the second transition state in the aqueous cleavage of the Al-O bond of [Al(OH)3-OSi(OH)3]⁻ (a cluster model of a silicate of Al) by HF2⁻, 3 further explicit waters, etchant at 1 mol/L, a path on which the metal first binds the new group; at this point: Al-F forms by ωB97M-V/SMD//B3LYP-D4 (remark: continuum solvation is poor at so high a charge) -> Al-F Wiberg bond order (forming bond) 0.17
bare Co(0001) slab, surface Co atom (bonded to H and 9 Co; level with the adsorbate-free surface's top heavy atom; one of 4 alike) beside the adsorbed product of the step H2 → H* + H* (H2 dissociates at a bond to H), coverage 1.19 per nm² by PBEsol ΔSCF on r2SCAN+rVV10 geometries (remark: the product may have lower forms; about the mean of a spin-split line) -> core-level Co 2p3/2 binding-energy shift (relative to the substrate's own line) -0.17 eV